{"formula": "a-InGaZnO₄ (low density, 5.24 g/cc)", "case": "O atom (bonded to 1 In, 1 Ga and 1 Zn; 2.56 Å from the defect) at an O vacancy with one H 3.1 Å away (charge -1; as H on metal; the missing O was bonded to 1 In, 2 Ga and 1 Zn; the metals nearest to the vacant site are Zn at 1.6 Å, In at 2.0 Å, Ga at 2.3 Å, In at 3.2 Å and Ga at 3.4 Å)", "xc": "LAK on r²SCAN geometries", "remark": "such values missed their lab check; a learned potential made the glass; it may ionize in a larger cell; metals trap two of the electrons, and in HSE06 such forms are almost never as stable as charge +1; the sign means little, as η is near 1", "¹⁷O quadrupole coupling constant (C_Q) [MHz]": -4.58}